Computed values

tetragonal Hf4PtAl [I422, no. 97]; DFT (r2SCAN); bulk modulus B_0: 138 GPa
CaSn2F6 [C2/c]; DFT (r2SCAN); calculated E_gap: 3.94 eV
Hf6MnAs2 [P-62m]; DFT (r2SCAN) (remark: metallic, and in good metals electrons carry most of the heat); B/G ratio: 1.85; longitudinal acoustic velocity: 4.27 km s⁻¹; transverse speed of sound: 2.39 km s⁻¹; average speed of sound: 2.66 km s⁻¹; T_D: 297 K; minimum lattice thermal conductivity: 0.71 W/mK
orthorhombic potassium sodium hexafluorosilicate [Pnma, no. 62]; DFT (r2SCAN); magnitude of e²qQ/h at the Na site: 1.68 MHz; highest NQR transition frequency for Na: 0.888 MHz; Si-site V_zz: 0.55 ×10²¹ V/m²; EFG asymmetry (Si): 0.38
orthorhombic Cs2OsCl2F4 [Fmmm, no. 69]; r2SCAN+rVV10; nearest-neighbour Os–F distance: 1.91 Å; nearest-neighbour Os–Cl distance: 2.34 Å; nearest-neighbour Cs–F distance: 3.20 Å
trigonal BaGaGeH [P3m1, no. 156]; DFT (r2SCAN); B/G ratio: 1.25; longitudinal acoustic velocity: 4.31 km s⁻¹; transverse speed of sound: 2.69 km s⁻¹; average speed of sound: 2.96 km s⁻¹; T_D: 318 K; minimum lattice thermal conductivity: 0.70 W/mK
hexagonal LaZn3As3 [P6_3/mmc, no. 194]; DFT (r2SCAN); formation enthalpy: -0.71 eV atom⁻¹
ZrAu6Zn [C2/m]; DFT (r2SCAN); plasma energy: 4.06 eV; √⟨v_F²⟩: 5.78 ×10⁵ m/s; ρ_0λ product: 18.7 ×10⁻¹⁶ Ω m²; smallest principal plasma frequency: 3.08 eV; Drude plasma energy (maximum over directions): 4.77 eV; best-axis ρλ: 13.8 ×10⁻¹⁶ Ω m²